Computed values

At the DFT (PBEsol) level, MnCoNiTl intermetallic in F-43m (with the lattice vectors of MnCoNiSn) shows a magnetic moment of 1.24 μB/atom.